Crystal	Space group	Theory	Result
V<sub>4</sub>O<sub>5</sub>F	C2	r²SCAN+U	crystal density 4.82 g/cm3; E<sub>hull</sub> (compound itself excluded from the hull) 25 meV atom⁻¹
SrThTe2	R-3m	r²SCAN+rVV10	theoretical energy band gap 0.00 eV